Calculated properties

## low-density amorphous InGaZnO₄ (5.53 g/cm³), In atom (bonded to 6 O at 2.13 to 2.46 Å), undefected host, quenched structure no. 1
r2SCAN with semicore states results
remark: such values missed their lab check, which had only other elements; a learned potential made the glass
quadrupole coupling constant C_Q of ¹¹⁵In: -190 MHz

## amorphous In-Ga oxide (In:Ga = 3:1), In atom (bonded to 5 O at 2.05 to 2.23 Å), defect-free, quenched sample 2
r2SCAN with semicore states results
remark: such values missed their lab check, which had only other elements; a learned potential made the glass
quadrupole coupling constant C_Q of ¹¹⁵In: 196 MHz

## amorphous In-Ga-Zn-O (In:Ga:Zn = 4:1:1), In atom (with a share of the trapped electrons; neighbours O at 2.06, 2.10 and 2.16 Å; nearest metal In at 2.90 Å; 3.69 Å from the defect) at an O vacancy holding one H (charge -1; as H on metal; the missing O was bonded to 4 In; nearest metals In at 1.8 Å, In at 2.0 Å, In at 2.6 Å, In at 2.8 Å and In at 3.4 Å)
HSE06 on r2SCAN geometries results
remark: such values missed their lab check, which had only other elements; a learned potential made the glass; it may ionize in a larger cell; metals trap two of the electrons, and in HSE06 such forms are almost never as stable as charge +1
quadrupole coupling constant C_Q of ¹¹⁵In: 119 MHz
asymmetry parameter η of the electric field gradient tensor: 0.40